* Pd3Rh/Pt(111) at +2% strain, 200 °C: VASP (RPBE) εd − EF -1.64 eV, minimum exchange energy with the second layer -0.33 eV, adsorption energy per adsorbed CO -1.92 eV, ν(M–CO) of atop CO 511 cm-1, C–O stretching wavenumber of CO adsorbed at a top site 2023 cm-1
* Cu3Rh-covered rhodium (111) slab strained by +1.5%: RPBE εd − EF -1.99 eV, minimum exchange energy with the second layer 0.47 eV, OH adsorption energy relative to the scaling line -0.17 eV
* Pt3Sn overlayer on Ir/Pt(111) (+1.8% strain, 160 °C): our DFT code (PBE) εd − EF -2.62 eV, minimum exchange energy with the second layer 0.54 eV, adsorption energy per adsorbed CO -1.42 eV, ν(M–CO) of atop CO 483 cm-1
* Ir(111) at +1.8% strain, 180 °C: RPBE εd − EF -2.04 eV, minimum exchange energy with the second layer 0.00 eV, adsorption energy per adsorbed CO -1.73 eV
* +0.8% strained Au3Pd/Re(0001) surface at 90 °C: VASP (RPBE) εd − EF -3.54 eV, minimum exchange energy with the second layer 1.06 eV, ν(M–CO) of atop CO 381 cm-1, Θ_CO 0.00 ML
* Rh/Ir(111) at −2% strain, 180 °C: VASP (RPBE) εd − EF -1.88 eV, minimum exchange energy with the second layer -0.06 eV, adsorption energy per adsorbed CO -1.55 eV, C–O stretching wavenumber of CO adsorbed at a top site 2041 cm-1
* Rh-on-Ru(0001) slab (strain +1.5%, temperature 250 °C): VASP (RPBE) εd − EF -1.83 eV, minimum exchange energy with the second layer 0.40 eV, adsorption energy per adsorbed CO -1.39 eV, C–O stretching wavenumber of CO adsorbed at a top site 2028 cm-1
* Pt/Ru/Ir(111) at +2% strain, 50 °C: our DFT code (PBE) εd − EF -2.65 eV, minimum exchange energy with the second layer 0.66 eV, adsorption energy per adsorbed CO -1.34 eV, ν(M–CO) of atop CO 465 cm-1, C–O stretching wavenumber of CO adsorbed at a top site 2063 cm-1